We ran SevenNet-l3i5 (machine-learned potential) on a neutral O_i center in MAX-phase Ti2AlN (32-atom cell, from the pure elements) and found that its formation energy is -2.78 eV.

We ran HSEsol on trigonal Hg1 S2 Zn1(11-20) surface (space group P3m1) (5.9 Å film) and found that its ionization potential is 6.65 eV.

When an I_Se center (site 2 of 3) in trigonal Ga4 S1 Se3 (space group P3m1) (1 in 12) is calculated with PBE+D3(BJ) (remark: doubtful), the substitution energy is 1.20 eV.

We ran RPBE on a (110) slab of tetragonal HfZrO4 (HZO) (space group I4_1/a) (7.1 Å film) and found that its ionization potential is 5.63 eV.